Computed values

1. hydroxylated monoclinic HfO2(-111), with 2.3 terminal OH and 2.3 bridging OH per nm², intact adsorbed BMe3, coverage 0.76 per nm²: r2SCAN on r2SCAN+rVV10 geometries shift of the vacuum level by the adsorbate (relative to the adsorbate-free surface) 0.44 eV
2. hydroxyl-covered anatase TiO₂(001) with a terminal OH density of 4.7 × 10¹⁴ cm⁻², intact adsorbed Hf(OMe)4, surface coverage 0.78 nm⁻²: r2SCAN on r2SCAN+rVV10 geometries (remark: the real surface's full reconstruction is left out) shift of the vacuum level by the adsorbate (relative to the adsorbate-free surface) -1.06 eV
3. pristine (-111) facet of m-ZrO₂, reacted Ti(OiPr)4 (split into C9H21O3Ti (on O and Zr) and C3H7O (on Zr)), surface coverage 0.56 nm⁻²: r2SCAN on r2SCAN+rVV10 geometries (remark: other products may be lower) shift of the vacuum level by the adsorbate (relative to the adsorbate-free surface) -0.80 eV
4. GaN(10-10) slab with each top Ga terminated by a single NH₂ and each top N by a single H, intact adsorbed MoO2Cl2, surface coverage 1.01 nm⁻²: r2SCAN on r2SCAN+rVV10 geometries shift of the vacuum level by the adsorbate (relative to the adsorbate-free surface) 1.84 eV
5. bare bixbyite Y2O3(111), reacted EtOH (split into C2H5O (on Y) and H (on O)), coverage 0.52 per nm²: r2SCAN on r2SCAN+rVV10 geometries (remark: other products may be lower) shift of the vacuum level by the adsorbate (relative to the adsorbate-free surface) -0.30 eV
6. hydroxylated bixbyite In2O3(111), with 3.4 bridging OH per nm², adsorbed product of the step O-ZnEt* + H2O → O-Zn(OH)* + C2H6 (earlier: ZnEt2 binds at O-H and loses Et as C2H6), coverage 0.56 per nm²: r2SCAN on r2SCAN+rVV10 geometries (remark: the product may have lower forms) shift of the vacuum level by the adsorbate (relative to the adsorbate-free surface) 0.21 eV
7. pristine InP(110), adsorbed product of the step WF6 → WF5* + F*, surface coverage 0.68 nm⁻²: r2SCAN on r2SCAN+rVV10 geometries (remark: the product may have lower forms) shift of the vacuum level by the adsorbate (relative to the adsorbate-free surface) 0.70 eV
8. hydroxylated wurtzite ZnO(10-10) slab with surface densities of 3.0 terminal OH, 3.0 bridging OH and 3.0 H₂O per nm², adsorbed product of the step O-H* + Ti(OiPr)4 → O-Ti(OiPr)3* + iPrOH, surface coverage 0.75 nm⁻²: r2SCAN on r2SCAN+rVV10 geometries (remark: the product may have lower forms) shift of the vacuum level by the adsorbate (relative to the adsorbate-free surface) -0.10 eV
9. bare diamond(100) with an (2×1) reconstruction of symmetric dimers, intact adsorbed HfCl4, surface coverage 0.99 nm⁻²: r2SCAN on r2SCAN+rVV10 geometries (remark: a lower magnetic state wasn't used) shift of the vacuum level by the adsorbate (relative to the adsorbate-free surface) 0.31 eV
10. (10-10) surface of β-Si₃N₄ with NH₂ and NH coverages of 4.5 and 4.5 nm⁻², intact adsorbed InMe3, surface coverage 0.76 nm⁻²: r2SCAN on r2SCAN+rVV10 geometries shift of the vacuum level by the adsorbate (relative to the adsorbate-free surface) 0.51 eV
11. α-cristobalite SiO₂(101) slab with single (Q3) silanols at a coverage of 4.9 nm⁻², adsorbed product of the step O-GaCl2* + Sb(SiMe3)3 → O-GaCl(Sb(SiMe3)2)* + SiMe3Cl (earlier: GaCl3 monomer binds at O-H and loses Cl as HCl), surface coverage 0.61 nm⁻²: r2SCAN on r2SCAN+rVV10 geometries (remark: the product may have lower forms) shift of the vacuum level by the adsorbate (relative to the adsorbate-free surface) -0.47 eV
12. F/Si(100)-(2×1) (1 ML, one F per dimer atom), intact adsorbed AlMe3, surface coverage 0.85 nm⁻²: r2SCAN on r2SCAN+rVV10 geometries (remark: at best metastable, as a reacted form is lower) shift of the vacuum level by the adsorbate (relative to the adsorbate-free surface) 0.01 eV
13. Ge(100)-(2×1), with one OH and one H on each dimer, and every OH on the same side of the row, adsorbed product of the step O-H* + WF6 → O-WF5* + HF, coverage 0.78 per nm²: r2SCAN on r2SCAN+rVV10 geometries (remark: the product may have lower forms) shift of the vacuum level by the adsorbate (relative to the adsorbate-free surface) 0.66 eV
14. bare (010)-oriented β-Ga₂O₃ surface, reacted HF (split into F (on Ga) and H (on O)), surface coverage 0.73 nm⁻²: r2SCAN on r2SCAN+rVV10 geometries (remark: the surface is metastable, as it has a lower form; other products may be lower) shift of the vacuum level by the adsorbate (relative to the adsorbate-free surface) -0.26 eV
15. bare Si0.5Ge0.5(100), with buckled dimers (p(2×2)), reacted RuO4 (split into ORu (on Ge and Si), 2 × O (on Ge and Si) and O (on Si)), coverage 0.82 per nm²: r2SCAN on r2SCAN+rVV10 geometries (remark: one random arrangement of the alloy; other products may be lower) shift of the vacuum level by the adsorbate (relative to the adsorbate-free surface) 0.09 eV
16. non-crystalline Si₂N₂O with 1.7 NH₂, 3.4 OH and 3.4 NH terminations per nm², intact adsorbed AlMe3, surface coverage 0.85 nm⁻²: r2SCAN on r2SCAN+rVV10 geometries (remark: one small patch, and a learned potential made the glass; the surface is metastable, as it has a lower form) shift of the vacuum level by the adsorbate (relative to the adsorbate-free surface) 0.64 eV
17. amorphous InGaZnO₄ bearing 6.9 OH groups per square nanometer, intact adsorbed Pt(MeCp)Me3, surface coverage 0.86 nm⁻²: r2SCAN on r2SCAN+rVV10 geometries (remark: one small patch, and a learned potential made the glass; the surface is metastable, as it has a lower form; partly dissociated, with a bond stretched by over 18%; a bond of the surface opens) shift of the vacuum level by the adsorbate (relative to the adsorbate-free surface) -0.07 eV
18. rutile SnO₂(110) hydroxylated to 4.7 terminal OH and 4.7 bridging OH per nm², adsorbed product of the step O-H* + O-InMe2* → (O)2InMe* + CH4 (earlier: InMe3 binds at O-H and loses Me as CH4), surface coverage 0.78 nm⁻²: r2SCAN on r2SCAN+rVV10 geometries (remark: the product may have lower forms) shift of the vacuum level by the adsorbate (relative to the adsorbate-free surface) -0.38 eV
19. hydroxylated α-Al₂O₃(0001) termination with 15.3 μ-OH/nm², intact adsorbed H2O2, surface coverage 0.73 nm⁻²: r2SCAN on r2SCAN+rVV10 geometries shift of the vacuum level by the adsorbate (relative to the adsorbate-free surface) 0.16 eV